At the r2SCAN meta-GGA level, orthorhombic Mg₆Pd₃Sn (space group Cmmm) shows a volume of 19.3 Å³/atom.
At the r2SCAN meta-GGA level, Li2MgHfNb2W3O18 (space group P1) shows an electronic permittivity of 4.84, a lowest optical vibration at Γ of 80 cm⁻¹, a highest vibration at Γ, with the longitudinal shift of 977 cm⁻¹ and a mean frequency of the polar vibrations of 178 cm⁻¹.